[LAK on r²SCAN geometries] amorphous oxide of Ga and Zn in the atomic ratio 5:1, Ga atom (bonded to 5 O; 3.73 Å from the defect) at interstitial H (charge +1; as a hydroxyl; nearest metals Ga at 2.5 Å, Ga at 2.5 Å, Ga at 2.8 Å, Zn at 3.1 Å and Zn at 3.3 Å) (remark: such values missed their lab check; a learned potential made the glass; the sign means little, as η is near 1): ⁷¹Ga quadrupolar coupling constant C_Q = -23.2 MHz
[DFT-r2SCAN] amorphous 2:3:1 indium-gallium-zinc oxide, Ga atom (neighbours O at 1.87, 1.92, 2.02 and 2.12 Å; H at 1.63 Å; nearest metal In at 3.02 Å; 1.63 Å from the defect) at an O vacancy holding one H (charge +1; as H on metal; the missing O was bonded to 1 In and 2 Ga; nearest metals Ga at 1.6 Å, In at 2.5 Å, Ga at 2.8 Å, Ga at 2.8 Å and In at 3.2 Å) (remark: such values missed their lab check; a learned potential made the glass; includes a lasting rearrangement of the glass): ⁷¹Ga quadrupolar coupling constant C_Q = -26.9 MHz, asymmetry parameter η of the electric field gradient tensor = 0.64
[LAK on r²SCAN geometries] amorphous Ga2O3, Ga atom (bonded to 4 O; 3.82 Å from the defect) at an O vacancy (charge 0; the missing O was bonded to 3 Ga; nearest metals Ga at 1.7 Å, Ga at 1.7 Å, Ga at 2.1 Å, Ga at 3.1 Å and Ga at 3.2 Å) (remark: such values missed their lab check; a learned potential made the glass; the sign means little, as η is near 1): ⁷¹Ga quadrupolar coupling constant C_Q = 22.1 MHz